DFT results

Task: estimate the r2SCAN ΔSCF on r2SCAN+rVV10 geometries result for a C atom (bonded to 3 H and C; one of 2 alike) of intact adsorbed SiH3(NEt2) on adsorbate-free CoSi₂(111) cut to expose an intact Si-Co-Si sandwich layer (coverage 0.91 per nm²) (remark: not checked against measurements; at best metastable, as a reacted form is lower).
Answer: core-level C 1s binding-energy shift (relative to C bonded to 3 H and C in gaseous SiH3(NEt2), after adding the adsorbate-free surface's work function) -0.38 eV, initial-state part of the C 1s shift (relative to C bonded to 3 H and C in gaseous SiH3(NEt2), after adding the adsorbate-free surface's work function) 1.45 eV and final-state (screening) part of the C 1s shift (relative to C bonded to 3 H and C in gaseous SiH3(NEt2), after adding the adsorbate-free surface's work function) -1.83 eV

Task: estimate the LAK ΔSCF on r2SCAN geometries result for an O atom (neighbours In at 2.12 Å (which has 6 O), In at 2.19 Å (6 O), In at 2.22 Å (6 O), In at 2.30 Å (6 O); 2.67 Å from the defect) at interstitial H (charge -1; as H on metal; nearest metals In at 1.8 Å, In at 2.0 Å, In at 2.2 Å, In at 3.0 Å and In at 3.4 Å) in amorphous In₂O₃ (remark: not checked against measurements; a learned potential made the glass; usually not the lowest form at this charge; includes a lasting rearrangement of the glass; without the cell's charged background, about 0.2 eV higher per unit of positive charge).
Answer: XPS chemical shift ΔE_b of the O 1s level relative to its mean in the defect-free film -0.16 eV

Q: What does ωB97X-D3(BJ) give for the gas-phase reaction MoOF4 + Si(OH)(CH3)(OSiH3)2 → MoO(OSi(CH3)(OSiH3)2)F3 + HF (second reactant: a molecular model of a silanol beside a methyl; surface modeled: a low-k organosilicate)?
A: The interatomic distance R(H-F) of the newly created bond in the second product is 0.93 Å and the Mayer's bond order for the new hydrogen-fluorine bond in the second-listed product is 0.97.

Q: What does r2SCAN+rVV10 give for polar o-ZrO₂ with 9.38% of the cations replaced by Be and 4.69% of the O sites left vacant as compensation (stress-free, one quasi-random Zr29Be3O61 cell, single domain, axis 1 the long one and 3 along the polarization as counted from fluorite) (remark: a more distorted form of the stress-free polar phase is lower)?
A: The clamped-ion term e33^(0) is 0.43 C m⁻², the internal-strain term of e33 is -0.47 C m⁻² and the frozen-ion elastic constant C33 is 413 GPa.

Task: estimate the BEEF-vdW on rev-vdW-DF2 geometries result for an ordered monolayer of the carboxylic acid C5H10O2 (R-COOH → RCOO* + ½ H2, R = butyl) on bare Mo(110) surface (remark: not checked against measurements; a small difference, which magnifies errors; at one density or more, a carboxylate has bent over, and binds through its carbon too).
Answer: reaction energy ΔE_r per molecule inserted into the monolayer (from 3.58 to 4.09 molecules/nm², negative if downhill) -1.3 eV and reaction energy ΔE_r per molecule inserted into the monolayer (from 4.09 to 4.77 molecules/nm², negative if downhill) -1.6 eV

Q: What does r2SCAN+rVV10 give for the reaction MoO2Cl2 → MoO2Cl* + Cl* at a full inhibitor layer of HCOOH (bound by HCOOH → CHO2* + ½ H2; 5.6 per nm²) on clean TiN (100) facet (1.78 nm² cell) (remark: not checked against measurements; from a constrained structure, not a true saddle; the inhibitors move aside, over an unknown barrier)?
A: The apparent barrier (transition state vs. separated reactants) is 1.19 eV, the reaction barrier from the adsorbed state is 1.79 eV and the transition-state destabilization by the inhibitor (positive if raised), inhibited minus uninhibited surface at their respective best sites is 5.14 eV.

Q: What does r2SCAN+rVV10 give for the reaction Si-F + H2O → Si-OH + HF of one molecule with one Si-F bond in fluorinated silica glass (SiOF) at 7 at.% F (simulated as Si₃₆F₈O₆₈) (at one 1.58 Å bond picked as typical, with the attacked Si bonded to F at 1.58, O at 1.60, O at 1.60 and O at 1.63 Å, and the leaving F to 1 Si, at the transition state) (remark: the glass is a bond-switching model)?
A: The imaginary frequency ω_i of the unstable mode in an otherwise rigid glass is 646 cm-1, the Si(attacked)–F(leaving) distance is 1.97 Å, the distance between the attacked Si and the O of the molecule is 1.75 Å, the distance between the O of the molecule and the transferred H is 1.15 Å and the separation between the departing fluorine and the hydrogen being transferred is 1.23 Å.

Task: estimate the DFT (PBEsol) result for Al on Au's site paired with one Au vacancy in AuAl [P2₁/m, #11] (cell with β = 92°) (remark: the same calculation in r2SCAN missed its lab check on diffusion in compounds; a lower path may exist; the path runs obliquely to this direction).
Answer: migration energy across (100) 1.36 eV, Q = E_f + E_m across (100), stoichiometric crystal, 300 °C 3.08 eV, migration energy relative to the lowest-energy metastable state on the path across (100) 1.34 eV, migration energy across (001) 1.36 eV, Q = E_f + E_m across (001), stoichiometric crystal, 300 °C 3.08 eV and migration energy relative to the lowest-energy metastable state on the path across (001) 1.34 eV